We ran PBEsol+SOC on PtCo2 (Fd-3m) and found that its net magnetic moment is 1.28 μB/atom.
We ran LDA on MoFe₂ (P6₃/mmc) and found that its net magnetic moment is 0.39 μB/atom.
When Co₅Ge (Cmmm) is calculated with LDA, the net magnetic moment is 0.83 μB/atom.
We ran PBEsol on Ba2LaCoO6 (Fm-3m) (+2% biaxial strain in the (001) plane, other dimensions held) and found that its net magnetic moment is 0.20 μB/atom.
When Pd₁₅CoMn₄ (P4/mmm) is calculated with SOGGA, the net magnetic moment is 1.07 μB/atom.
We ran r2SCAN on MnNi5Pd2 (I4/mmm) and found that its net magnetic moment is 0.95 μB/atom.
When CuAgNiCo (Pmm2) (under uniaxial strain of +1% in the [001] direction) is calculated with r2SCAN, the net magnetic moment is 0.64 μB/atom.
We ran BEEF-vdW on CoRuBaO₆ (P3̄1m) and found that its net magnetic moment is 0.20 μB/atom.